Compound  Space group  Functional  Result
MnLiPO₄  No. 63  r2SCAN+U  root-mean-square displacement of Li along one axis at 0 K 0.089 angstrom; root-mean-square displacement of Mn along one axis at 0 K 0.044 angstrom; root-mean-square displacement of P along one axis at 0 K 0.040 angstrom; root-mean-square displacement of O along one axis at 0 K 0.057 angstrom
GaI₃O₉  No. 173  DFT-r2SCAN  root-mean-square displacement of Ga along one axis at 0 K 0.040 angstrom; root-mean-square displacement of I along one axis at 0 K 0.036 angstrom; root-mean-square displacement of O along one axis at 0 K 0.063 angstrom
beryl (Al₂Be₃Si₆O₁₈)  -  DFT-r2SCAN  root-mean-square displacement of Be along one axis at 0 K 0.059 angstrom; root-mean-square displacement of Al along one axis at 0 K 0.043 angstrom; root-mean-square displacement of Si along one axis at 0 K 0.038 angstrom; root-mean-square displacement of O along one axis at 0 K 0.055 angstrom
Nd₂O₄  No. 12  DFT-r2SCAN  root-mean-square displacement of Nd along one axis at 0 K 0.031 angstrom; root-mean-square displacement of O along one axis at 0 K 0.057 angstrom